DFT results

- La3Ga2Ge4 (space group C2/m), (001) surface, 8.5 Å film: r²SCAN+SOC electronic density of states near the Fermi level (within about 0.2 eV) 0.439 states/eV per atom
- Y6C2PS3 (space group C2/m), substitutional nitrogen impurity at the carbon site (N_C), 1 in every 6 substituted: GGA-PBEsol electronic density of states near the Fermi level (within about 0.4 eV) 0.200 states/eV per atom